compound  symmetry  theory  remark  result
Ti4Hg2InC3  R3m, No. 160  DFT (r2SCAN)  -  mean surface energy of the equilibrium shape 0.95 J/m²; share of the equilibrium shape on its main form of face 50 %; flatness of the equilibrium shape 2.26; elongation of the equilibrium shape 1; sphericity of the equilibrium shape 0.77; formation energy of a 5 nm particle -0.556 eV per atom
cubic tin(II) tungstate  -  DFT (r2SCAN)  -  mean surface energy of the equilibrium shape 0.27 J/m²; flatness of the equilibrium shape 1; elongation of the equilibrium shape 1; sphericity of the equilibrium shape 0.94; formation energy of a 5 nm particle -1.962 eV per atom
Ti8IrPt7Ge8  F-43m, No. 216  DFT (r2SCAN)  -  mean surface energy of the equilibrium shape 1.86 J/m²; share of the equilibrium shape on its main form of face 68 %; flatness of the equilibrium shape 1; elongation of the equilibrium shape 1; sphericity of the equilibrium shape 0.93; formation energy of a 5 nm particle -0.686 eV per atom
SrLaMnAlO6  F-43m  r²SCAN+rVV10  -  mean surface energy of the equilibrium shape 1.88 J/m²; flatness of the equilibrium shape 1; elongation of the equilibrium shape 1; sphericity of the equilibrium shape 0.98; formation energy of a 5 nm particle -3.044 eV per atom
In2HfO3  Pnma, No. 62  r²SCAN+rVV10  with most of the surface rearranged  mean surface energy of the equilibrium shape 0.45 J/m²; share of the equilibrium shape on its main form of face 67 %; flatness of the equilibrium shape 1.22; elongation of the equilibrium shape 1.45; sphericity of the equilibrium shape 0.85; formation energy of a 5 nm particle -2.105 eV per atom
CsZr9O6N6  P-62m, No. 189  DFT (r2SCAN)  -  mean surface energy of the equilibrium shape 0.58 J/m²; share of the equilibrium shape on its main form of face 71 %; flatness of the equilibrium shape 5; elongation of the equilibrium shape 1; sphericity of the equilibrium shape 0.62; formation energy of a 5 nm particle -2.425 eV per atom
La4IrCu2Si3HBr  P3m1, No. 156  DFT (r2SCAN)  -  mean surface energy of the equilibrium shape 0.53 J/m²; share of the equilibrium shape on its main form of face 64 %; flatness of the equilibrium shape 4.1; elongation of the equilibrium shape 1; sphericity of the equilibrium shape 0.68; formation energy of a 5 nm particle -0.807 eV per atom
K5Mn2O8(O2)2  P-1, No. 2  DFT (r2SCAN)  -  mean surface energy of the equilibrium shape 0.25 J/m²; share of the equilibrium shape on its main form of face 31 %; flatness of the equilibrium shape 1.11; elongation of the equilibrium shape 1.23; sphericity of the equilibrium shape 0.88; formation energy of a 5 nm particle -1.443 eV per atom
Pb2HfO4  P42/mbc, No. 135  DFT (r2SCAN)  -  mean surface energy of the equilibrium shape 0.47 J/m²; share of the equilibrium shape on its main form of face 49 %; flatness of the equilibrium shape 1; elongation of the equilibrium shape 2.54; sphericity of the equilibrium shape 0.84; formation energy of a 5 nm particle -2.251 eV per atom
KTa3Si6N12  P-62m  r²SCAN+rVV10  -  mean surface energy of the equilibrium shape 0.99 J/m²; share of the equilibrium shape on its main form of face 68 %; flatness of the equilibrium shape 4.06; elongation of the equilibrium shape 1; sphericity of the equilibrium shape 0.66; formation energy of a 5 nm particle -1.139 eV per atom
MnHf3Se7  P-3, No. 147  r²SCAN+rVV10  -  mean surface energy of the equilibrium shape 0.52 J/m²; share of the equilibrium shape on its main form of face 39 %; flatness of the equilibrium shape 2.21; elongation of the equilibrium shape 1; sphericity of the equilibrium shape 0.84; formation energy of a 5 nm particle -1.304 eV per atom
Ca5Si3  I4/mcm, No. 140  DFT (r2SCAN)  -  mean surface energy of the equilibrium shape 0.82 J/m²; share of the equilibrium shape on its main form of face 50 %; flatness of the equilibrium shape 1.07; elongation of the equilibrium shape 1; sphericity of the equilibrium shape 0.94; formation energy of a 5 nm particle -0.387 eV per atom